Computed values

Calculations on an antiparallel bilayer of GaSe-type AlS on PtS2 sliding from AbC AccA to AbC BaaB stacking (atomic planes listed from the bottom, A/B/C for anions, layers strained to share one in-plane unit cell) with HSE06-D3(BJ) on r2SCAN+rVV10 geometries (remark: not checked against measurements) yield a change in the electrostatic potential jump, upper minus lower vacuum of -58.4 mV and a 2D ferroelectric polarization (half the magnitude of the out-of-plane dipole change per area on switching) of 0.258 pC/m.
With HSE06-D3(BJ) on r2SCAN+rVV10 geometries, we obtain for a bilayer of α-In2Se3-type In2S3 (fourfold side up) on α-In2Se3-type In2S3 (fourfold side down) sliding from AbBcA BaCcB to AbBcA CbAaC stacking (biaxially strained by +2%, stacking written from the bottom layer up, anion sites capitalized) (remark: not checked against measurements) a change in the electrostatic potential jump, upper minus lower vacuum of 42.6 mV and a 2D ferroelectric polarization (half the magnitude of the out-of-plane dipole change per area on switching) of 0.189 pC/m.
Calculations on ZrSSe on SnSe2 with the S plane at the interface (S-Zr-Se upward), sliding from AbC AbC to AbC BcA stacking (atomic planes listed from the bottom, A/B/C for anions, layers strained to share one in-plane unit cell) with HSE06-D3(BJ) on r2SCAN+rVV10 geometries (remark: not checked against measurements) yield a change in the electrostatic potential jump, upper minus lower vacuum of 1.6 mV and a 2D ferroelectric polarization (half the magnitude of the out-of-plane dipole change per area on switching) of 0.007 pC/m.
Calculations on a bilayer of GaSe-type Ga2SeTe (Se-Ga-Ga-Te from the bottom) on SnSe2 sliding from AbC AbbA to AbC BccB stacking (atomic planes listed from the bottom, A/B/C for anions, layers strained to share one in-plane unit cell) with HSE06-D3(BJ) on r2SCAN+rVV10 geometries (remark: not checked against measurements) yield a change in the electrostatic potential jump, upper minus lower vacuum of 6.8 mV and a 2D ferroelectric polarization (half the magnitude of the out-of-plane dipole change per area on switching) of 0.030 pC/m.